First-principles data

Calculations on Ga4N2PAs (Amm2) with r²SCAN+rVV10 yield a reflectance at 589 nm of 25.75 %, a refractive index n (λ = 589 nm) of 3.030, a k at 589 nm of 0.286, a refractive index n (λ = 193 nm) of 2.410 and a k at 193 nm of 2.229.
Calculations on NiAs-type IrSn with revTPSS yield a reflectance at 589 nm of 59.10 %, a refractive index n (λ = 589 nm) of 2.126, a k at 589 nm of 3.320, a refractive index n (λ = 193 nm) of 1.498 and a k at 193 nm of 2.394.